With PBEsol on HSE06 geometries, we obtain for a Cr–Ge defect pair (Cr_i–Ge_Si) in Si-I (charge +1, spin 5/2, about C2v symmetry, nucleus: Si with 4 Si at 2.33 to 2.35 Å, 4.82 Å from the atom with the most spin, mean of 2 alike) (remark: the isotropic part lacks core polarization) an isotropic HFCC of ²⁹Si of -3.80 MHz and an anisotropic ²⁹Si hyperfine constant b (A∥ = a + 2b) of -0.51 MHz.
With r²SCAN on HSE06 geometries, we obtain for a vacancy on the Si sublattice (VSi) in 4H-SiC (4H polytype, charge -3, spin 1/2, on the quasi-cubic site of Si, about Cs symmetry, nucleus: Si with 4 C at 1.84 to 1.90 Å, 1.84 Å from the atom with the most spin) (remark: the isotropic part lacks core polarization) an isotropic HFCC of ²⁹Si of 29.8 MHz and an anisotropic ²⁹Si hyperfine constant b (A∥ = a + 2b) of 0.96 MHz.